{"formula": "IrCo", "sg": "P-3m1", "case": "(10-11) surface, 6.6 Å film", "xc": "r²SCAN", "work function [eV]": 4.6}
{"formula": "(110)-oriented Li2PtAl surface", "sg": "F-43m", "case": "6.4 Å film", "xc": "HSE12s", "work function [eV]": 3.8}
{"formula": "Mg6PtAg2", "sg": "P-3m1", "case": "(10-10) surface, 4.1 Å film", "xc": "r²SCAN+SOC", "remark": "doubtful", "work function [eV]": 3.4}
{"formula": "ScAuAg", "case": "(110)-oriented film, about 7 Å thick", "xc": "HISS", "work function [eV]": 4.1}
{"formula": "VMnAl2", "case": "(110)-oriented film, about 12 Å thick, with In for the outermost Al", "xc": "r²SCAN", "remark": "doubtful", "work function [eV]": 4.3}
{"formula": "Sr3Ca4", "case": "(101)-oriented film, about 9 Å thick ({710} on the underlying cubic axes)", "xc": "HSE", "remark": "doubtful: this k-mesh is coarse for a metal", "work function [eV]": 2.7}
{"formula": "(100)-oriented Ca2Au2Zn surface", "sg": "P4/mbm", "case": "7.3 Å film", "xc": "HSE", "work function [eV]": 2.7}
{"formula": "MoAl", "case": "(100)-oriented film, about 8 Å thick, with Ti for the outermost Al", "xc": "HSE", "work function [eV]": 4.0}
{"formula": "Nb2CSTe", "sg": "P3m1", "case": "sheet, 2 layers", "xc": "TASK", "remark": "doubtful", "work function [eV]": 5.9}
{"formula": "CuIn4", "sg": "P4/nbm", "case": "(001) surface, 11.5 Å film", "xc": "SG4", "work function [eV]": 3.8}
{"formula": "LaY4Al5", "sg": "P4/mmm", "case": "(101) surface, 10.6 Å film", "xc": "v2-sregTM", "work function [eV]": 3.5}
{"formula": "(010)-oriented Au3In2Sn surface", "sg": "P2_1/m", "case": "7.7 Å film", "xc": "r²SCAN", "work function [eV]": 4.0}
{"formula": "BaPdAg2In4", "sg": "R-3m", "case": "(10-10) surface, 4.0 Å film", "xc": "r²SCAN", "work function [eV]": 3.8}
{"formula": "(110)-oriented MgNi2Ga surface", "sg": "P4/mmm", "case": "4.1 Å film", "xc": "MS-PBEl", "work function [eV]": 4.2}
{"formula": "(11-20)-oriented Ni2CuAl4 surface", "sg": "R-3m", "case": "10.1 Å film", "xc": "GGA-PBEsol", "work function [eV]": 4.7}
{"formula": "Ti4SiC2As", "sg": "P-6m2", "case": "(11-20) surface, 4.6 Å film", "xc": "r²SCAN", "work function [eV]": 3.8}